DFT results

crystal & symmetry & system & theory & remark & result \\
\hline
N$_{4}$NbV$_{3}$ & Pmm2, no. 25 & at the lattice parameters of Ta$_{3}$NbN$_{4}$ & PBEsol & - & average DOS within approximately ±0.2 eV of the Fermi level 0.173 states/eV per atom \\
Al$_{4}$Ba$_{2}$Ga$_{3}$InSr$_{2}$ & I4mm, no. 107 & sheared by +1.5% between the [110] and [001] axes & r2SCAN & - & nearest-neighbor distance averaged over all atoms 2.939 Å; shortest In–neighbor distance in the first coordination shell 2.866 Å; maximum first-shell bond length around indium 2.881 Å \\
RbICl$_{2}$ (rubidium dichloroiodate) & P6$_{3}$/mmc, no. 194 & - & optB88-vdW & without LO-TO splitting & highest Γ-point phonon frequency 273 cm^-1 \\
CdZn3S2Se2 & Amm2 & - & WC & - & orientationally averaged effective hole mass (harmonic average) 0.278 m_e \\
NiPRh & P4/nmm, no. 129 & - & revTPSS & - & formation energy per atom -0.71 eV atom⁻¹ \\
Ta3NbW2 & P4/mmm & - & HSE12 & - & V/N 17.2 Å³/atom \\
Hg4LaCd & P4/mmm & on the lattice of Mg4LaCd & HSE06 & - & calculated electronic band gap 0.00 eV \\
CaCu$_{2}$Pt$_{3}$ & P6/mmm, no. 191 & - & AM05 & - & formation energy per atom -0.45 eV atom⁻¹ \\